Calculated properties

Compound & Space group & Case & Method & Remark & Result & experiment \\
\hline
C$_{14}$H$_{8}$Se$_{2}$ & P2$_{1}$/c & biaxially strained by +2% in the (100) plane, cell otherwise fixed & evGW@r2SCAN & - & calculated E$_{g}$ (direct) 4.705 eV & - \\
Ag3LaGa2O6 & C2/m & -2% uniaxial strain along [100] & r2SCANh+SOC & - & calculated E$_{g}$ (direct) 2.157 eV & - \\
Cs4Ag2AsBi & Amm2 & - & HSE06 & - & calculated E$_{g}$ (direct) 1.403 eV; hole effective mass (harmonic mean over directions) 1.355 m0 & - \\
CsHMoO$_{9}$P$_{2}$ & P2$_{1}$/c & - & DD-r2SCANH+SOC & - & calculated E$_{g}$ (direct) 6.938 eV & - \\
B$_{3}$GaN$_{2}$P$_{2}$ & - & 2D sheet, in-plane uniaxial ε = -2%, ⊥ shortest lattice translation & HSE06 & doubtful: the cell may not be fully relaxed & calculated E$_{g}$ (direct) 3.143 eV & - \\
ZnZrO3 & I4/mcm & - & TPSSh & - & calculated E$_{g}$ (direct) 1.562 eV & - \\
CFI$_{3}$ & Pnma & at 3 gigapascals & LDA & - & calculated E$_{g}$ (direct) 1.669 eV & - \\
Ca$_{3}$O$_{4}$Zn & Amm2 & - & GW (G0W0 from r2SCAN) & - & calculated E$_{g}$ (direct) 4.242 eV; median optical excitation energy 10.03 eV & - \\
AsBiTe$_{3}$ & R3m & - & HSE06+D3 & - & calculated E$_{g}$ (direct) 0.653 eV & - \\
brookite TiO2 & Pbca & +1.5% uniaxial strain along [100] & LDA & - & calculated E$_{g}$ (direct) 2.147 eV & unstrained TiO2 (brookite, Pbca): band gap 3.0 eV \\
C4H12Cl2PtS2 & P21/c & - & SCAN & - & calculated E$_{g}$ (direct) 3.001 eV & - \\
Pb$_{2}$S$_{2}$SeZn & Cmc2$_{1}$ & biaxial ε$_{∥}$ = -1.5%, (001) plane & HSE06 & - & calculated E$_{g}$ (direct) 2.241 eV & - \\
2H-AlCuO$_{2}$ & P6$_{3}$/mmc & biaxial ε$_{∥}$ = +0.5%, (10$\bar{1}$0) plane & HSEsol & - & calculated E$_{g}$ (direct) 3.905 eV & - \\
Mo$_{2}$S$_{8}$Ti & P$\bar{3}$m1 & with the lattice vectors of ZrMo$_{2}$S$_{8}$ & rev-vdW-DF2 & - & calculated E$_{g}$ (direct) 0.283 eV & - \\
As$_{4}$BGaRb$_{6}$ & C2 & with the lattice vectors of Cs$_{6}$GaBAs$_{4}$ & r²SCAN & - & calculated E$_{g}$ (direct) 1.480 eV & - \\
LiYTi2O6 & R3 & +0.5% uniaxial strain along [11-20] & LDA & - & calculated E$_{g}$ (direct) 3.207 eV & - \\
Cd2Hg2ZnSe5 & I-4m2 & -2% uniaxial strain along [001] & HSE06 & - & calculated E$_{g}$ (direct) 0.823 eV; energy relative to the unstrained structure 0.920 meV per atom; uniaxial normal stress (compression negative) -0.582 GPa & - \\
CdLaPS & R$\bar{3}$m & - & SOGGA & - & calculated E$_{g}$ (direct) 0.814 eV & - \\
tetragonal AgInSe$_{2}$ & - & - & r²SCAN & - & calculated E$_{g}$ (direct) 0.373 eV & band gap 1.24 eV (chalcopyrite) \\
Al$_{3}$P$_{3}$S$_{3}$Tl$_{2}$ & Pmm2 & - & HSE06 & - & calculated E$_{g}$ (direct) 1.654 eV & - \\
Ru4Si3Ge & R3 & - & HSE06 & - & calculated E$_{g}$ (direct) 0.838 eV & - \\
Br$_{6}$PtSr & R$\bar{3}$m & - & HSE06+D3 & - & calculated E$_{g}$ (direct) 2.149 eV; hole effective mass (harmonic mean over directions) 2.075 m0 & - \\
Ag2TeCl6 & R-3 & -1% biaxial strain in the (11-20) plane & r2SCAN+D3(BJ) & - & calculated E$_{g}$ (direct) 2.820 eV & - \\
Ag3CuSe2 & R-3m & - & HSE06 & - & calculated E$_{g}$ (direct) 2.287 eV & - \\